{"formula": "amorphous In-Zn mixed oxide with a molar In-to-Zn ratio of 5:1", "case": "O atom (bonded to 3 In and 1 Zn; 3.65 Å from the defect) at interstitial H (charge -1; as H on metal; nearest metals In at 1.8 Å, In at 1.9 Å, In at 2.1 Å, Zn at 3.1 Å and In at 3.4 Å)", "xc": "HSE06 on r2SCAN geometries", "remark": "such values missed their lab check; a learned potential made the glass; the structure isn't a minimum in HSE06; usually not the lowest form at this charge", "¹⁷O QCC (C_Q) [MHz]": 3.46}
{"formula": "reaction MoH2Cp2* → MoH2(cyclo[CCHCHCHCH])(Cp)* + H* on Si-terminated tetragonal MoSi2(112) precovered with 3.0 (Cp) per nm²", "case": "surface cell area 1.65 nm²", "xc": "optB88-vdW//rev-vdW-DF2", "remark": "the same calculation in rev-vdW-DF2 missed its lab check on clean surfaces' barriers; the search may have missed a lower arrangement of the layer", "forward barrier E_a,fwd, referenced to the adsorbed reactant [eV]": 1.42, "E_TS relative to the gas-phase reactant [eV]": 0.24}
{"formula": "aqueous Ga-O scission with F⁻ as the etching species (GaCl₂(H₂O)-OGa(OH)₂(H₂O) cluster for Ga₂O₃)", "case": "3 added explicit waters, c(etchant) = 1 mol/L, via initial addition of the new group to the metal", "xc": "PBE0-D3(BJ)/SMD//B3LYP-D4", "remark": "this method missed its lab check; the change with temperature is unreliable; the metal has fewer neighbors than in many solids, so may react far more easily than its film; the metal may hold too few waters; ωB97M-V's barriers on metals are below measured ones; forms with a further bridge, which can be much lower, were left out", "log10 of the Eyring rate constant per bond (s⁻¹) at 80 °C and 1 M etchant": 8.2}
{"formula": "GaN", "case": "H–Fe defect pair (Hᵢ–Fe(Ga)), global-minimum configuration found for each charge state", "xc": "HSE06", "remark": "not checked against measurements", "hydrostatic strain-induced shift in formation energy for charge state q = 0 at ΔV/V = -1.5% [meV]": 144, "hydrostatic strain-induced shift in formation energy for charge state q = 0 at ΔV/V = +1.5% [meV]": -142, "formation enthalpy change of the defect in charge state 0 with -2% equibiaxial strain in the (001) plane [meV]": 302, "formation enthalpy change of the defect in charge state 0 with +2% equibiaxial strain in the (001) plane [meV]": -339, "E_form(ε = -1%) − E_form(ε = 0), uniaxial σ ∥ [100], q = 0, lowest-energy orientation [meV]": 28, "E_form(ε = +1%) − E_form(ε = 0), uniaxial σ ∥ [100], q = 0, lowest-energy orientation [meV]": -71}
{"formula": "Si", "case": "H–Ag defect pair (Hᵢ–Ag(Si)), charge 0, spin 1, about C3v symmetry, nucleus: Si with 4 Si at 2.34 to 2.36 Å, 3.71 Å from the atom with the most spin, mean of 9 alike", "xc": "PBEsol on HSE06 geometries", "remark": "not fully relaxed; the isotropic part lacks core polarization", "isotropic part of the ²⁹Si hyperfine tensor [MHz]": -8.29, "²⁹Si dipolar hyperfine coupling T (A∥ = a_iso + 2T) [MHz]": -1.83}
{"formula": "amorphous In-Zn mixed oxide with a molar In-to-Zn ratio of 1:2", "case": "O atom (of those within 4 Å) whose 1s level changes most at an O vacancy (charge 0)", "xc": "r2SCAN with a full core hole", "remark": "such values missed their lab check; a learned potential made the glass; some sites may ionize in a larger cell; some sites aren't minima in HSE06; some sites include a lasting rearrangement of the glass", "O K-edge XAS onset energy averaged over 26 sites (at a cross section of 0.25 Mb, broadened by 1 eV, aligned to the experimental ZnO peak) [eV]": 531.48, "onset energy E_onset of the O K absorption edge at 0.25 Mb (smallest of 26 site values, 1 eV broadening, calibrated against the measured ZnO peak) [eV]": 530.90, "O K-edge XANES onset energy (maximum across 26 sites, 0.25 Mb cross-section criterion, 1 eV broadening, energy scale aligned with the measured ZnO peak) [eV]": 532.15, "O K-edge onset std. dev. (1σ, 26 sites) [eV]": 0.35, "onset energy of oxygen K-shell absorption (0.25 Mb crossing, 1 eV spectral broadening, calibrated with the measured ZnO peak, average of the 8 atoms with bonds to 2 In and 2 Zn) [eV]": 531.28, "onset energy of oxygen K-shell absorption (0.25 Mb crossing, 1 eV spectral broadening, calibrated with the measured ZnO peak, average of the 3 atoms with bonds to 1 In and 2 Zn) [eV]": 531.32}
{"formula": "CoAl", "sg": "#221", "case": "free-standing [111] NW (diameter 1.47 nm), 74 atoms per unit cell, composition Al₃₇Co₃₇", "xc": "PBEsol", "remark": "functionals differ widely on its moments", "N(E_F) [states/(eV atom)]": 0.519}
{"formula": "Ru2Al3", "sg": "I4/mmm", "case": "S migration by the interstitial mechanism, in the fastest direction, within the (001) plane", "xc": "RPBE + harmonic transition-state theory on rescaled r2SCAN geometries and vibrations", "remark": "not checked against measurements; most of the impurity would be trapped at vacancies, so a measured diffusivity would be lower", "base-10 logarithm of the diffusivity D (m²/s) at 100 °C": -35.3, "base-10 logarithm of the diffusivity D (m²/s) at 400 °C": -22.4, "base-10 logarithm of the diffusivity D (m²/s) at 800 °C": -16.4, "Arrhenius activation energy E_a of diffusion at 400 °C [eV]": 2.14, "log10 of the diffusion pre-exponential factor D_0 (m²/s) at 400 °C": -6.4}